First-principles data

[r2SCAN] additional B atom in a-WSi₂, in one cell, at the highest saddle of the easiest endless path, with nearby atoms Si 1.96, Si 2.03, W 2.16, W 2.28, W 2.50 Å away (remark: a learned potential made the glass): Bader charge of B = -1.13 e, rough partial volume of B = 7.3 Å³, largest displacement of a host atom (one of Si) = 1.11 Å